Simulation summary

## MoWRh₄Cu₂ (space group Cmmm)
r2SCAN results
average nearest-neighbor distance around Mo (CN = 12): 2.683 Å